Simulation summary

[r2SCAN+rVV10] HfF4 adsorbed on bare θ-TaN(0001), ending in Ta, molecular adsorption, coverage 1.12 nm⁻² (remark: the surface is metastable, as it has a lower form; at best metastable, as a reacted form is lower in r2SCAN+rVV10): E_def,surf = 0.72 eV, deformation energy of the adsorbate = 3.46 eV, E_int between the deformed adsorbate and surface = -6.39 eV, nonlocal correlation contribution to the adsorption energy (dispersion) = -0.46 eV, adsorption ΔZPE = 0.02 eV, maximum harmonic frequency of the adsorbate = 635 cm^-1